## Na₅F₇ (R3̄m)
DFT-LDA results
theoretical density: 2.85 g/cm³

## Hf₆RuAl₂ (P6̄2m)
PET-MAD results
(∂P/∂T)_V at room temperature (MLIP): 2.23 MPa/K